Q: What does ωB97M-V//r2SCAN+rVV10 give for the reaction O-Co(C5H5)* + NH3 → O-Co(NH2)* + CpH (co-reactant's ligand exchange; following O-H* + CoCp2 → O-Co(C5H5)* + CpH; the grafted Co is bonded to one O and one OH of the surface) on hydroxylated α-cristobalite SiO2(101) with 4.9 single silanols per nm² (1.63 nm² cell) (remark: not checked against measurements; the reference surface isn't in its lowest form)?
A: The ΔE_des of the gaseous product is 0.49 eV.

Task: estimate the RPBE//r2SCAN+rVV10 result for the etch step (*N)2(*NH)SiF + HF(g) + H2O(g) → (*N)(*NH)SiF2 + *NH + H2O(g) (HF breaking the Si-N back bond (to *N), with H2O as the proton's relay) on beta-Si3N4 (0001) surface bearing 6.0 NH2 and 6.0 NH per nm² (1.50 nm² cell) (remark: not checked against measurements; a better way to the gas may need less).
Answer: energy change on desorption of the gaseous product 0.18 eV